formula & symmetry & theory & hole mass (harmonic mean over directions) [m_e] & energy of mixing from CsAcTe2 and CsYTe2 in the P63/mmc structure [meV/atom] \\
\hline
Cs2AcYTe4 & Imm2 & r²SCAN & 0.619 & 15.49 \\